Computed values

Calculations on Sc4Pt5Cu in P4/mmm with r2SCAN meta-GGA yield a hyperbolic spectral bandwidth Δ(ħω) of 0.00 eV and a mean ε2 over 800–2500 nm (interband only, no Drude term) of 23. With r²SCAN shifted to the HSE06 gap, we obtain for Cu₂GeO₃ in Cc a theoretical absorption threshold measured from the band-gap energy of 0.16 eV, a photon energy hν at the 10 per micron onset of direct absorption of 3.07 eV, a linear absorption coefficient (direct transitions, 589 nm) of 4.9 per μm and a limiting efficiency of a 0.5-micrometre-thick solar cell based on the direct absorption spectrum of 24.9 %. With r2SCAN meta-GGA, we obtain for Ta₃NpRb₂O₁₂ in R-3m an average Bader volume per Rb atom of 30.2 Å^3, an average Bader volume per Np atom of 13.2 Å^3, an average Bader volume per Ta atom of 9.0 Å^3 and an average Bader volume per O atom of 15.9 Å^3. With r²SCAN+rVV10, we obtain for MnLaC in P4/nmm a C 2p electron count per atom (filled states) of 3.3 and a C 2p-band center vs. E_F (occupied states) of -3.91 eV. With HSE06 hybrid DFT, we obtain for Mn₂O₃F in C2 a theoretical minimum direct energy gap of 0.52 eV. With r2SCAN meta-GGA, we obtain for RhFe₄Hf in F-43m an interband part of Im ε(ω) at a photon energy of 0.5 eV of 41, an interband part of Im ε(ω) at a photon energy of 0.75 eV of 43, an interband part of Im ε(ω) at a photon energy of 1 eV of 68, an interband part of Im ε(ω) at a photon energy of 1.25 eV of 40, an interband part of Im ε(ω) at a photon energy of 1.5 eV of 40 and an interband part of Im ε(ω) at a photon energy of 2 eV of 28. With r²SCAN+rVV10, we obtain for BaK₃Cs₄Cl₈ in R-3m an unscreened intraband plasma energy of 1.78 eV, an energy of the lowest plasmon mode of 1.12 eV, a width of the transparency window above the plasmon of 5.22 eV, a solar absorptance of an opaque sample of 84 %, a T_vis of a 10 nm film of 98 % and a hyperbolic spectral bandwidth Δ(ħω) of 0.00 eV. With r2SCAN meta-GGA, we obtain for In₃Cu₂NiZr₂Sc in Amm2 a V_zz at the Sc nucleus of -1.14 ×10²¹ V/m², a Sc quadrupolar asymmetry parameter η_Q of 0.46, a Sc quadrupolar coupling constant C_Q (absolute value) of 6.08 MHz, a highest Sc NQR frequency of 1.27 MHz, a V_zz at the Zr nucleus of 2.94 ×10²¹ V/m² and a Zr quadrupolar asymmetry parameter η_Q of 0.23. Calculations on ordered Hf₀.₅Zr₀.₅Si in Amm2 with r2SCAN meta-GGA yield a second-order elastic constant C11 of 268 GPa, a second-order elastic constant C12 of 127 GPa, a second-order elastic constant C13 of 72.0 GPa, a second-order elastic constant C22 of 242 GPa, a second-order elastic constant C23 of 71.6 GPa and a second-order elastic constant C33 of 351 GPa. With r2SCAN meta-GGA, we obtain for SrAgNa₂F₈ in P-1 an effective mass of electrons (19° from the normal to the a–c plane) of 8.2 m₀. Calculations on V₃Eu₅O₇S₆ in Pmmn with r2SCAN meta-GGA yield an unscreened intraband plasma energy of 0.50 eV, a minimum unscreened ħω_p over polarizations of 0.28 eV, an energy of the lowest plasmon mode of 16.59 eV, a solar absorptance of an opaque sample of 74 %, a T_vis of a 10 nm film of 65 % and a hyperbolic spectral bandwidth Δ(ħω) of 0.00 eV. Calculations on YSiBO₅ in P3₁ with r2SCAN meta-GGA yield an Y 4d electron count per atom (filled states) of 1.1, an yttrium 4d band centre (filled states only, valence band top at zero) of -3.18 eV, a Si 3p electron count per atom (filled states) of 0.9, a silicon 3p band centre (filled states only, valence band top at zero) of -4.47 eV, a B 2p electron count per atom (filled states) of 1.0 and a boron 2p band centre (filled states only, valence band top at zero) of -6.06 eV. With r2SCAN meta-GGA, we obtain for InLa₃B in Pm-3m a σ_abs/V for a small spherical nanoparticle in water at λ = 400–700 nm of 20 μm²/μm³ and a σ_abs/V for a small spherical nanoparticle in water at λ = 700–1350 nm of 6.7 μm²/μm³. Calculations on ordered Cs₀.₅Rb₀.₅InBr₄ in I-4 with r²SCAN+rVV10 yield a mean Bader charge on cesium atoms of 0.85 e, a mean Bader charge on rubidium atoms of 0.87 e, a mean Bader charge on indium atoms of 1.49 e and a mean Bader charge on bromine atoms of -0.59 e. Calculations on Al₅Ag₆ in Cm with r2SCAN meta-GGA yield an unscreened intraband plasma energy of 5.67 eV, a minimum unscreened ħω_p over polarizations of 4.76 eV, an energy of the lowest plasmon mode of 11.40 eV, a plasmonic figure of merit −ε′/ε″ at 633 nm of 1.1, a solar absorptance of an opaque sample of 21 % and a T_vis of a 10 nm film of 19 %. With r2SCAN meta-GGA, we obtain for Cu₆Rh₂Ni in P-1 a Ni 3d electron count per atom (filled states) of 8.9, a Ni 3d-band center vs. E_F (occupied states) of -1.54 eV, a Rh 4d electron count per atom (filled states) of 8.5, a Rh 4d-band center vs. E_F (occupied states) of -2.65 eV, a Cu 3d electron count per atom (filled states) of 9.8 and a Cu 3d-band center vs. E_F (occupied states) of -2.81 eV. With r2SCAN meta-GGA, we obtain for Sr3SeO6 in R-3 a Se 4p electron count per atom (filled states) of 1.3, a selenium 4p band centre (filled states only, valence band top at zero) of -5.63 eV, an O 2p electron count per atom (filled states) of 5.1 and an oxygen 2p band centre (filled states only, valence band top at zero) of -1.90 eV. Calculations on LaAuZnP2 in P3m1 with r2SCAN meta-GGA yield an energy above the convex hull of 36 meV per atom, a cohesive energy of 3.97 eV per atom, a D_calc of 7.38 g/cm³ and a ΔH_f (incl. SOC) of -0.860 eV per atom. With r²SCAN + spin-orbit coupling, we obtain for PtSrBr₄ in I-4m2 a spin splitting of the valence band of 17 meV, a spin-splitting coefficient α_VB of 0.09 eV Å and an energy separation of the spin-split conduction bands of 21 meV. With r2SCAN meta-GGA, we obtain for IrPtCuS₄ in Imma a mean Bader charge on copper atoms of 0.57 e, a mean Bader charge on platinum atoms of 0.54 e, a mean Bader charge on iridium atoms of 0.63 e and a mean Bader charge on sulfur atoms of -0.44 e. Calculations on Mn₄CeS₈ in R-3m with r2SCAN meta-GGA yield a nearest-neighbour Mn–S distance of 2.40 angstrom and a nearest-neighbour Ce–S distance of 2.74 angstrom. With r2SCAN meta-GGA, we obtain for laurionite-type PbOHBr a V_zz at the H nucleus of 4.31 ×10²¹ V/m², a H quadrupolar asymmetry parameter η_Q of 0.01, a H quadrupolar coupling constant C_Q (absolute value) of 0.298 MHz, a highest H NQR frequency of 0.224 MHz, a V_zz at the Br nucleus of 4.75 ×10²¹ V/m² and a Br quadrupolar asymmetry parameter η_Q of 0.29. With r2SCAN meta-GGA, we obtain for ZnPt₂Mg₂ in Immm a ΔE_f of -0.78 eV per atom. With r2SCAN meta-GGA, we obtain for ordered Hf₀.₂Ti₀.₈In in P4/mmm an average Bader volume per Hf atom of 18.1 Å^3, an average Bader volume per Ti atom of 14.1 Å^3 and an average Bader volume per In atom of 24.5 Å^3.